a-SiO₂ with an OH site density of 4.1 sites/nm², reaction O-[C3H9Si]* + Hf(NO3)4 → O-Hf(NO3)3* + [C3H9Si]NO3 at a full inhibitor layer of (dimethylamino)trimethylsilane (bound by SiMe3(NMe2) + H* → SiC3H9* + C2H7N; 2.8 per nm²), 1.45 nm² supercell by r2SCAN+rVV10 (remark: one patch of a glass that a learned potential made; the slab has a lower form) -> q_Bader of the reacting Si atom at the transition state 2.92 e, q_Bader of the reacting Hf atom at the transition state 2.73 e